rev-vdW-DF2 predicts that the elementary step *SiH3N(CH3)2 → *SiH2N(CH3)2 + *H on Si-terminated C54-TiSi2(111) in the presence of 8.8 preadsorbed CH3 per nm² (1.36 nm² cell) (remark: this method missed its lab check on clean surfaces' barriers; the surface itself rearranges; an adsorbed state may be short-lived; it may split as it lands; the barrier may be far too high, as the path may not begin at the reactant's lowest pose; the layer rearranges into a higher form than its reference, and a lower one may exist; may include a further rebuilding of the surface) has a barrier height from the adsorbed reactant to the transition state of 1.07 eV. RPBE//rev-vdW-DF2 predicts that AlI3* → AlI2* + I* on Al/Sc-terminated Al3Sc(111) with 2.5 acac per nm² (2.03 nm² cell, acac: acetylacetonate) (remark: the layer rearranges into a higher form than its reference, and a lower one may exist; an adsorbed state may be short-lived; the reactant is unbound in this method, so this means little) has a barrier height from the adsorbed reactant to the transition state of 0.04 eV. RPBE//rev-vdW-DF2 gives SiF3N(CH3)2* → N(CH3)2* + SiF3* on Si-terminated Mo5Si3(110) (remark: DFT didn't follow the whole path; the reactant is unbound in this method, so this means little) a barrier height from the adsorbed reactant to the transition state of 0.63 eV. optB88-vdW//rev-vdW-DF2 predicts that Al(N(CH3)2)2F* → Al(N(CH3)2)2* + F* on the Al-terminated D0₂₃ ZrAl3(110) surface (remark: the same calculation in rev-vdW-DF2 missed its lab check) has a barrier height from the adsorbed reactant to the transition state of 0.58 eV and an apparent activation barrier, referenced to the gas-phase reactant of -2.53 eV. RPBE//rev-vdW-DF2 gives the reaction Ru(cymene)(tmm)* → Ru(cyclo[C(C(CH3)2)CHCHC(CH3)CHCH])(tmm)* + H* on Ru(0001) precovered with 7.5 O per nm² (1.59 nm² cell, cymene: p-cymene, tmm: trimethylenemethane) (remark: the barrier may be too high, as the path starts above the reactants' lowest state; the reactant is unbound in this method, so this means little) a barrier height from the adsorbed reactant to the transition state of 2.44 eV. rev-vdW-DF2 gives the loss of one O atom from adsorbed MoO2Br2 to the Mo(321) surface, leaving MoOBr2* and O*, at a boron precoverage of 16.2 atoms per nm² (1.11 nm² cell) (remark: this method missed its lab check on clean surfaces' barriers; it may split as it lands; the barrier may be too high, as the path starts above the reactants' lowest state; the surface itself rearranges; the layer rearranges into a higher form than its reference, and a lower one may exist; the search may have missed a lower arrangement of the layer; a lower path, on which other bonds change too, may exist; further bonds break past the saddle) a barrier height from the adsorbed reactant to the transition state of 0.93 eV. r2SCAN+rVV10//rev-vdW-DF2 predicts that the surface reaction SiH3CH3_ads → SiH2CH3_ads + H_ads on tetragonal MoSi2(110) terminated by both Mo and Si atoms (remark: the same calculation in rev-vdW-DF2 missed its lab check; an earlier saddle may be higher; the top lies below the separated reactants or products) has a barrier height from the adsorbed reactant to the transition state of 0.02 eV and an apparent activation barrier, referenced to the gas-phase reactant of -1.45 eV. RPBE//rev-vdW-DF2 predicts that Ni(iPr-amd)2* -> Ni(CH3CH(CH3)NC(CH3)NC(CH3)CH3)(iPr-amd)* + H* on NiAl(110) (Al/Ni termination) precovered with 3.0 C2H5 per nm² (1.64 nm² cell, iPr-amd: N,N'-diisopropylacetamidinate) (remark: the reactant is unbound in this method, so this means little) has a barrier height from the adsorbed reactant to the transition state of 0.08 eV. RPBE//rev-vdW-DF2 predicts that the H-transfer step from adsorbed CH3NNH to the Pt(111) surface, CH3NNH* → CH3NN* + H* has a barrier height from the adsorbed reactant to the transition state of 0.72 eV and an apparent activation barrier, referenced to the gas-phase reactant of 0.10 eV. RPBE//rev-vdW-DF2 gives the surface reaction CH3C(C)C(C)CH3_ads → CH3C(C)C(C)CH2_ads + H_ads on RuAl(110), Al/Ru termination a barrier height from the adsorbed reactant to the transition state of 1.25 eV. optB88-vdW//rev-vdW-DF2 predicts that TaF5(ads) → TaF4(ads) + F(ads) on Al3Ta(110) (Al termination, Ta precoverage 17.9 nm⁻²) (1.4 nm² cell) (remark: the same calculation in rev-vdW-DF2 missed its lab check on clean surfaces' barriers; an adsorbed state may be short-lived; it may split as it lands) has a barrier height from the adsorbed reactant to the transition state of 0.15 eV. rev-vdW-DF2 predicts that the surface reaction CoH(PF3)4_ads → Co(PF3)4_ads + H_ads on CoSi2(110), Co/Si termination (remark: this method missed its lab check) has a barrier height from the adsorbed reactant to the transition state of 0.55 eV and an apparent activation barrier, referenced to the gas-phase reactant of 0.00 eV. optB88-vdW//rev-vdW-DF2 predicts that the reaction Hf(HCl)(NH)Cl* → Hf(NH)Cl* + HCl* on Hf/N-terminated HfN(100) (remark: the same calculation in rev-vdW-DF2 missed its lab check; freeing the products takes more than this barrier; a reactant or product has no intact minimum; further bonds break past the saddle) has a barrier height from the adsorbed reactant to the transition state of 0.17 eV. optB88-vdW//rev-vdW-DF2 gives Al(CH3)3* → Al(CH3)2* + CH3* on Rh(211) precovered with 5.6 Cl atoms/nm² (1.07 nm² cell) (remark: the same calculation in rev-vdW-DF2 missed its lab check on clean surfaces' barriers; a bond is so stretched that an adsorbate may be little more than its pieces; an adsorbed state may be short-lived; it may split as it lands; the saddle has no imaginary mode on a rigid slab; the layer rearranges into a higher form than its reference, and a lower one may exist) a barrier height from the adsorbed reactant to the transition state of 0.07 eV. RPBE//rev-vdW-DF2 predicts that the reaction Si(CH3)(N(C(CH3)(NCH(CH3)2))(CH(CH3)2))* → SiN(C(CH3)(NCH(CH3)2))(CH(CH3)2)* + CH3* on Co(0001) has a barrier height from the adsorbed reactant to the transition state of 2.01 eV. optB88-vdW//rev-vdW-DF2 predicts that cyclo[CH(SiI)CHCHCHCH](ads) → cyclo[CH(Si)CHCHCHCH](ads) + I(ads) on Si-terminated ZrSi2(021), axes ordered c < a < b (remark: the same calculation in rev-vdW-DF2 missed its lab check) has a barrier height from the adsorbed reactant to the transition state of 0.18 eV. r2SCAN+rVV10//rev-vdW-DF2 predicts that the reaction AlH2(N(CH3)3)* → AlH(N(CH3)3)* + H* on Al/Cu-terminated η2-CuAl(001) (axes b < c < a) (remark: the same calculation in rev-vdW-DF2 missed its lab check) has a barrier height from the adsorbed reactant to the transition state of 0.71 eV. optB88-vdW//rev-vdW-DF2 predicts that the reaction RuCl2(CO)3* → RuCl2(CO)2* + CO* on Ru/Si-terminated CsCl-type RuSi(110) precovered with 10.3 H per nm² (0.97 nm² cell) (remark: the same calculation in rev-vdW-DF2 missed its lab check on clean surfaces' barriers) has a barrier height from the adsorbed reactant to the transition state of 0.36 eV, an apparent activation barrier, referenced to the gas-phase reactant of -1.56 eV and a transition-state energy relative to that on the clean surface, both referenced to the gas phase of 1.09 eV. r2SCAN+rVV10//rev-vdW-DF2 predicts that the formation of Ir(CH2CHCH2)(CO)2* and CO* from Ir(CH2CHCH2)(CO)3* on the (111) facet of Ir already carrying 5.6 CO* per nm² (1.61 nm² cell) (remark: the same calculation in rev-vdW-DF2 missed its lab check on clean surfaces' barriers; a bond is so stretched that an adsorbate may be little more than its pieces; a ligand is bound by another atom than usual; an adsorbed state may be short-lived; the barrier may be far too high, as the path may not begin at the reactant's lowest pose) has a barrier height from the adsorbed reactant to the transition state of 0.85 eV. optB88-vdW//rev-vdW-DF2 predicts that CHCHCHCC* → CHCHCC* + CH* on Al-terminated Ni2Al3(10-11) (remark: the same calculation in rev-vdW-DF2 missed its lab check) has a barrier height from the adsorbed reactant to the transition state of 1.56 eV. r2SCAN+rVV10//rev-vdW-DF2 predicts that the reaction SiHCl3* → SiHCl2* + Cl* on Si-terminated IrSi(011) (axes b < a < c) precovered with 7.6 Cl per nm² (1.57 nm² cell) (remark: the same calculation in rev-vdW-DF2 missed its lab check on clean surfaces' barriers; the layer rearranges into a higher form than its reference, and a lower one may exist) has a barrier height from the adsorbed reactant to the transition state of 1.73 eV and an apparent activation barrier, referenced to the gas-phase reactant of 1.41 eV. r2SCAN+rVV10//rev-vdW-DF2 gives the reaction Al(Cp)* → Al* + (Cp)* on Al/Cu-terminated θ-CuAl2(101) (remark: the same calculation in rev-vdW-DF2 missed its lab check) a barrier height from the adsorbed reactant to the transition state of 0.55 eV and an apparent activation barrier, referenced to the gas-phase reactant of -1.45 eV. rev-vdW-DF2 predicts that the reaction Ni(CH2CHCH2)2* → Ni(CH2CHCH2)* + CH2CHCH2* on Ni-terminated δ-Ni2Si(100) (axes b < a < c) (remark: this method missed its lab check) has a barrier height from the adsorbed reactant to the transition state of 0.34 eV. RPBE//rev-vdW-DF2 predicts that CH3N(CH)CHC(CH2)O* → CH3NCHC(CH2)O* + CH* on the Ni/Si-terminated NiSi(010) surface (b < a < c) has a barrier height from the adsorbed reactant to the transition state of 1.36 eV. r2SCAN+rVV10//rev-vdW-DF2 predicts that MoBr4(ads) → MoBr3(ads) + Br(ads) on Mo3Si(110) (Si termination, H precoverage 14.8 nm⁻²) (1.35 nm² cell) (remark: the same calculation in rev-vdW-DF2 missed its lab check on clean surfaces' barriers; the layer rearranges into a higher form than its reference, and a lower one may exist; an adsorbed state may be short-lived) has a barrier height from the adsorbed reactant to the transition state of 0.41 eV. RPBE//rev-vdW-DF2 predicts that the reaction cyclo[CH2CH2CH2CH2CH]* → cyclo[CH2CH2CH2CHCH]* + H* on Mo/N-terminated β-Mo2N(001) has a barrier height from the adsorbed reactant to the transition state of 0.65 eV. optB88-vdW//rev-vdW-DF2 predicts that the reaction SiH3Cl* → SiH2Cl* + H* on Si-terminated NbSi2(10-12) precovered with 13.7 Si per nm² (1.53 nm² cell) (remark: the same calculation in rev-vdW-DF2 missed its lab check on clean surfaces' barriers; the layer has a lower arrangement that the search missed) has a barrier height from the adsorbed reactant to the transition state of 0.66 eV and an apparent activation barrier, referenced to the gas-phase reactant of 0.19 eV. r2SCAN+rVV10//rev-vdW-DF2 predicts that SiH3Cl(ads) → SiH3(ads) + Cl(ads) on TaSi2(10-12) (Si termination, Br precoverage 7.9 nm⁻²) (1.53 nm² cell) (remark: the same calculation in rev-vdW-DF2 missed its lab check on clean surfaces' barriers; the surface itself rearranges; an adsorbed state may be short-lived; the layer has a lower arrangement that the search missed; the layer rearranges into a higher form than its reference, and a lower one may exist; may include a further rebuilding of the surface) has a barrier height from the adsorbed reactant to the transition state of 2.03 eV. rev-vdW-DF2 gives F loss from SiF3CH3* to give SiF2CH3* and F* on the Si-terminated (210) facet of HfSi (axis convention b < c < a) (remark: this method missed its lab check; DFT didn't follow the whole path) a barrier height from the adsorbed reactant to the transition state of 0.41 eV and an apparent activation barrier, referenced to the gas-phase reactant of -0.16 eV. rev-vdW-DF2 predicts that the reaction SiH3CH3* → SiH2CH3* + H* on Si-terminated tetragonal WSi2(112) precovered with 6.4 Br per nm² (1.24 nm² cell) (remark: this method missed its lab check on clean surfaces' barriers; the surface itself rearranges; the layer has a lower arrangement that the search missed) has a barrier height from the adsorbed reactant to the transition state of 0.81 eV. r2SCAN+rVV10//rev-vdW-DF2 predicts that the reaction NiCp(NO)* → Ni(cyclo[CCHCHCHCH])(NO)* + H* on Si-terminated NiSi2(111) precovered with 5.2 CH3 per nm² (1.15 nm² cell) (remark: the same calculation in rev-vdW-DF2 missed its lab check on clean surfaces' barriers) has a barrier height from the adsorbed reactant to the transition state of 1.65 eV and an apparent activation barrier, referenced to the gas-phase reactant of 0.32 eV. rev-vdW-DF2 predicts that Al(acac)(CH3)2* dissociating to Al(acac)(CH3)* + CH3* at Ni(111) (acac: acetylacetonate) (remark: this method missed its lab check; a pose with a barely broken bond is lower; DFT didn't follow the whole path) has a barrier height from the adsorbed reactant to the transition state of 0.14 eV.